First-principles data

YRhAl3 (Pnma)
functional: r2SCAN
Y 4d contribution to N(EF) in states per eV per Y atom: 0.74
Rh 4d contribution to N(EF) in states per eV per Rh atom: 0.36
Al 3p contribution to N(EF) in states per eV per Al atom: 0.27

Ti3Ni7 (C2/m)
functional: r2SCAN
Ti 3d contribution to N(EF) in states per eV per Ti atom: 0.80
Ni 3d contribution to N(EF) in states per eV per Ni atom: 0.34

Al3MgSc6 (P21/m)
functional: r2SCAN
Sc 3d contribution to N(EF) in states per eV per Sc atom: 1.00
Al 3p contribution to N(EF) in states per eV per Al atom: 0.28

CrV12Si3 (Pmmm)
functional: r2SCAN
V 3d contribution to N(EF) in states per eV per V atom: 1.10
Cr 3d contribution to N(EF) in states per eV per Cr atom: 0.44
Si 3p contribution to N(EF) in states per eV per Si atom: 0.12